DFT results

amorphous InGaZnO4 with a low mass density of 5.53 g cm⁻³, O vacancy (charge +1; the missing O was bonded to 3 In and 1 Ga; nearest metals Ga at 1.8 Å, In at 2.3 Å, In at 2.5 Å, In at 2.7 Å and Ga at 3.3 Å); HSE06 (remark: not checked against measurements; a learned potential made the glass); ΔE vs. the mean of the q+1 and q−1 charge states (state q never stable if ΔE > 0): 0.58 eV